Simulation summary

yttrium copper silver oxide (Y₂CuAgO₄) [No. 187] / HSE06 / theoretical lowest direct band-gap energy E_dir: 3.894 eV / G_Hill: 35.66 GPa / Hill-averaged Young's modulus: 97.19 GPa / elastic constant C11: 186.5 GPa / elastic constant C12: 61.93 GPa / elastic constant C13: 79.07 GPa
cobalt titanium germanide (Co₂Ti₃Ge₄) [No. 12] / PBEsol / enthalpy of formation: -0.5 eV per atom